DFT results

* PbS (P-6m2, no. 187): rev-vdW-DF2 density ρ 7.45 g/cm^3; vs experimental value: PbS (phase not stated): density = 7500 kg/m³, or 7.5 g/cm³ (cubic)
* Ca15Sn16RuO48 (R3, no. 146): B3LYP cell volume per atom 13.7 Å³ per atom
* LuHf2ZrN5 (Cmcm): r²SCAN density ρ 10.29 g/cm^3, signed distance to the hull of all other phases (positive above) -19 meV atom⁻¹, cohesive energy per atom 7.11 eV per atom
* NiTaWO6 (P4_2nm, no. 102): r²SCAN formation energy -2.32 eV per atom
* Ni(NO3)2 (P3_221, no. 154): r²SCAN+U+rVV10 bulk elastic modulus 5 GPa
* Au4AlS4 (I-42m, no. 121): r²SCAN formation energy -0.35 eV per atom
* Y2Ir2Se (I4/mmm, no. 139): r²SCAN formation energy -1.20 eV per atom
* SnNbS2 (R-3m, no. 166), (0001) surface: r²SCAN+rVV10 specific surface energy 0.20 J/m²